DFT results

Compound, System, Functional, Remark, Segregation energy from a substitutional site in bulk MoSi2 (negative if bound) [eV]
Mo_Si at the (114)[1-10] symmetric tilt grain boundary in C11b MoSi2, "substituting on the most compressed Si site, one antisite atom per 0.81 nm²", r2SCAN meta-GGA, not checked against measurements, -1.41